At the ωB97X-D3(BJ) level, the product complex of the gas-phase ligand exchange BBr3 + AlI3 → BBr2I + AlBrI2 (singlet) shows a d(B–Br) for the bond broken by the reaction of 4.36 Å, a Mayer bond index of the B-Br bond that the reaction cleaves of 0.00, a d(Al–I) for the bond broken by the reaction of 2.76 Å, a Mayer bond index of the Al-I bond that the reaction cleaves of 0.50, a boron–iodine distance for the bond that the reaction forms of 2.14 Å and a Mayer bond order of the B–I bond formed in the reaction of 1.16. At the ωB97X-D3(BJ) level, the gas-phase ligand-exchange TS for BBr$_3$ + Al(CH$_3$)$_2$Cl → BBr$_2$Cl + Al(CH$_3$)$_2$Br (step 1 of the 2-step singlet mechanism) shows a d(B–Br) for the bond broken by the reaction of 1.97 Å, a Mayer bond index of the B-Br bond that the reaction cleaves of 1.08, a d(Al–Cl) for the bond broken by the reaction of 2.17 Å, a Mayer bond index of the Al-Cl bond that the reaction cleaves of 0.91, a boron–chlorine distance for the bond that the reaction forms of 2.66 Å and a Mayer bond order of the B–Cl bond formed in the reaction of 0.24. According to ωB97X-D3(BJ), the reactant complex of the gas-phase protolysis BBr3 + CH3CH2OH → BBr2OCH2CH3 + HBr (singlet) has a d(B–Br) for the bond broken by the reaction of 1.98 Å, a Mayer bond index of the B-Br bond that the reaction cleaves of 1.18, a d(H–O) for the bond broken by the reaction of 0.97 Å, a Mayer bond index of the H-O bond that the reaction cleaves of 0.89, a boron–oxygen distance for the bond that the reaction forms of 1.58 Å and a Mayer bond order of the B–O bond formed in the reaction of 0.75.